DFT results

With r²SCAN, we obtain for an Os_W center in tungsten carbide (WC) [P6̄m2] (chemical-potential range limited by precipitation of the pure elements or by vacancies forming spontaneously, without other compounds as competing phases) (remark: not checked against measurements) a defect formation energy of dissolved Os, W-rich chemical potentials, bulk Os reference of 1.01 eV and a defect formation energy of dissolved Os, C-rich chemical potentials, bulk Os reference of 0.55 eV.
Calculations on a Cu_Si center in rhodium silicide (RhSi) [Pnma] with optB86b-vdW on r²SCAN geometries (remark: not checked against measurements) yield a solution energy of Cu relative to bulk Cu and bulk Si of 2.38 eV.
Calculations on an extra Ti atom in amorphous Ru46W28N26 (relaxed from the largest voids, mean over sites) with r²SCAN (remark: not checked against measurements; a learned potential made the glass; the glass settled further at some sites) yield a formation energy in the Ti-rich limit (bulk Ti reference) of -1.76 eV.
Calculations on an excess Sn atom in non-crystalline Si₂N₂O (q = 0, average of the lowest-energy sites of the cells) with PBEsol on r²SCAN geometries (remark: not checked against measurements; a learned potential made the glass; the guest binds to a flaw of the glass in some cells) yield a formation energy in the Sn-rich limit (bulk Sn reference) of 1.35 eV and an incorporation energy relative to an isolated Sn atom of -2.22 eV.
With RPBE on r²SCAN geometries, we obtain for vanadium substituting for Ni in dinickel silicide (Ni₂Si) [Pnma] (lowest-energy inequivalent site) (remark: not checked against measurements) a solution energy of V relative to bulk V and bulk Ni of 0.57 eV.
Calculations on a Ru_Al center in Al1 Sc1 [Pm3̄m] with r²SCAN (remark: not checked against measurements) yield a solution energy of Ru relative to bulk Ru and bulk Al of -0.77 eV.
Calculations on a Fᵢ center in N3 Ta4 [I4/mmm] (energetically most favorable site, F supplied by HF precursor, H₂ given off) with r²SCAN+rVV10 on rescaled r²SCAN geometries (remark: not checked against measurements) yield an E_sol (no ZPE) of 2.77 eV and a ΔE_sol (with r2SCAN ZPE correction) of 2.71 eV.
With PBEsol on r²SCAN geometries, we obtain for interstitial Ge in W2C [P-31m] (remark: not checked against measurements) a Ge defect formation energy (reference: elemental bulk Ge) of 4.97 eV.